## K2Ac2RhO7 (R-3c)
r²SCAN results
energy of formation: -2.24 eV/atom

## Au6 Mg1 (P4/mmm)
r²SCAN results
energy of formation: -0.17 eV/atom

## Bi1 Sb3 Te2 Y6 (C2/m)
r2SCAN+rVV10 results
energy of formation: -1.45 eV/atom

## ScSnTe3 (P21/m)
r2SCAN+rVV10 results
energy of formation: -0.76 eV/atom

## Cu4 Pd7 Zn1 (P-3m1)
r²SCAN results
energy of formation: -0.17 eV/atom

## B2 Li3 Ni1 O6 (P-1)
r2SCAN+U results
energy of formation: -2.18 eV/atom

## Cl4 K1 Na2 Tl1 (P2/m)
r2SCAN+rVV10 results
energy of formation: -1.92 eV/atom

## Ti5Sn2N3 (R-3m)
r²SCAN results
energy of formation: -1.30 eV/atom

## Cs2TcI2Br4 (I4/mmm)
r2SCAN+rVV10 results
energy of formation: -1.24 eV/atom

## RhPd6Ag (C2/m)
r²SCAN results
energy of formation: 0.03 eV/atom

## I1 O6 Pd1 Tl1 (P312)
r²SCAN results
energy of formation: -0.47 eV/atom

## Cu1 Mg6 Si1 (Amm2)
r²SCAN results
energy of formation: 0.01 eV/atom

## Ca2 Pt7 (R-3m)
r²SCAN results
energy of formation: -0.75 eV/atom

## Np3 O12 Rb2 Sc1 (C2/m)
r2SCAN+U results
energy of formation: -2.85 eV/atom

## YZrPt6 (P4/mmm)
r²SCAN results
energy of formation: -1.11 eV/atom

## Al1 Co1 U1 (P-62m)
r²SCAN results
energy of formation: -0.29 eV/atom

## ordered Sr0.75Ca0.25I0.5Br1.5 (C2/m)
r2SCAN+rVV10 results
energy of formation: -2.22 eV/atom

## Al1 I2 Pd5 (I4/mmm)
r2SCAN+rVV10 results
energy of formation: -0.43 eV/atom

## Bi2 Ca1 Ga2 (R-3m)
r2SCAN+rVV10 results
energy of formation: -0.37 eV/atom

## Ba1 Ni1 Sc1 Te3 (C2/m)
r2SCAN+rVV10 results
energy of formation: -1.29 eV/atom

## Au1 Ca3 N1 (Pnma)
r²SCAN results
energy of formation: -0.85 eV/atom

## As4 Ca3 Cu3 O16 (P21/c)
r2SCAN+U results
energy of formation: -1.90 eV/atom

## SrMgAu2Ge2 (P-3m1)
r²SCAN results
energy of formation: -0.55 eV/atom

## Co1 Ni4 Pd3 (I4/mmm)
r²SCAN results
energy of formation: 0.03 eV/atom